{"compound": "fluorinated monoclinic HfO2(-111) with a surface F density of 18.3 × 10¹⁴ cm⁻²", "system": "surface F atom (bonded to Hf; 0.5 Å below the adsorbate-free surface's top heavy atom) beside intact adsorbed CF3COOH, adsorption density 0.76 nm⁻²", "method": "r2SCAN ΔSCF on r2SCAN+rVV10 geometries", "remark": "its lab check passed, but had no case like this; the surface is metastable, as it has a lower form; a bond of the surface opens", "F 1s core-level binding energy (CLBE, from the surface's pre-adsorption vacuum level, aligned to one measured peak) [eV]": 691.15}
{"compound": "pristine platinum (111) substrate", "system": "F atom (in F5W; bonded to W; F-W 1.86 Å; one of 4 alike) of the adsorbed product of the step WF6 → WF5* + F*, adsorption density 0.94 nm⁻²", "method": "PBEsol ΔSCF on r2SCAN+rVV10 geometries", "remark": "its lab check passed, but had no case like this; the program warned about the relaxation's electronic state; the product may have lower forms", "F 1s core-level binding energy relative to EF (calibrated against one experimental peak) [eV]": 684.04}
{"compound": "O-covered W(110) (0.50 ML, threefold sites, 2×1)", "system": "F atom (in F5Mo; bonded to Mo; F-Mo 1.85 Å; one of 2 alike) of reacted MoF6 (split into F5Mo (on O and W) and F (on W)), adsorption density 0.88 nm⁻²", "method": "PBEsol ΔSCF on r2SCAN+rVV10 geometries", "remark": "its lab check passed, but had no case like this; other products may be lower", "F 1s core-level binding energy relative to EF (calibrated against one experimental peak) [eV]": 683.84}
{"compound": "fluorinated wurtzite ZnO(10-10) with 11.9 F per nm²", "system": "F atom (in F6W; bonded to W, and to Zn of the surface; one of 3 alike) of reacted WF6 (split into F5W (on O and Zn) and F (on Zn)), adsorption density 0.75 nm⁻²", "method": "PBEsol ΔSCF on r2SCAN+rVV10 geometries", "remark": "its lab check passed, but had no case like this; the surface is metastable, as it has a lower form; other products may be lower", "F 1s core-level binding energy (CLBE, from the surface's pre-adsorption vacuum level, aligned to one measured peak) [eV]": 691.84}
{"compound": "clean α-Al2O3(1-102) slab", "system": "F atom (bonded to Al of the surface; accepting an H bond from O) of reacted HF (split into F (on Al) and H (on O)), adsorption density 0.82 nm⁻²", "method": "HSE06 ΔSCF on r2SCAN+rVV10 geometries", "remark": "its lab check passed, but had no case like this; other products may be lower", "F 1s core-level binding energy (CLBE, from the surface's pre-adsorption vacuum level, aligned to one measured peak) [eV]": 689.60}
{"compound": "bare bixbyite In2O3(111)", "system": "F atom (bonded to 2 In of the surface; F-surface In 2.21 to 2.30 Å) of reacted NF3 (split into NO (with O from the slab, on O) and 3 × F (on In)), coverage 0.56 per nm²", "method": "HSE06 ΔSCF on r2SCAN+rVV10 geometries", "remark": "its lab check passed, but had no case like this; other products may be lower", "F 1s core-level binding energy (CLBE, from the surface's pre-adsorption vacuum level, aligned to one measured peak) [eV]": 689.56}
{"compound": "F/AlN(0001) at θ = 0.75 F per surface Al", "system": "surface F atom (bonded to Al, and to In of the adsorbate; 0.1 Å below the adsorbate-free surface's top heavy atom; one of 2 alike) beside reacted InMe3 (split into C2H6In (on Al and F) and CH3 (on Al)), adsorption density 1.00 nm⁻²", "method": "r2SCAN ΔSCF on r2SCAN+rVV10 geometries", "remark": "its lab check passed, but had no case like this; the slab has an unscreened polarization field; the slab's own field lowers the top's lines by roughly 0.55 eV against the substrate's; other products may be lower", "F 1s core-level binding energy (CLBE, from the surface's pre-adsorption vacuum level, aligned to one measured peak) [eV]": 691.86}
{"compound": "Si0.5Ge0.5(100)-(2×1) with the dangling bond of every dimer atom saturated by one Cl", "system": "F atom (bonded to Si of the surface) of reacted NF3 (split into FN (on Ge and Si), F (on Si) and F (on Ge)), adsorption density 0.82 nm⁻²", "method": "HSE06 ΔSCF on r2SCAN+rVV10 geometries", "remark": "one random arrangement of the alloy; other products may be lower", "F 1s core-level binding energy (CLBE, from the surface's pre-adsorption vacuum level, aligned to one measured peak) [eV]": 691.49}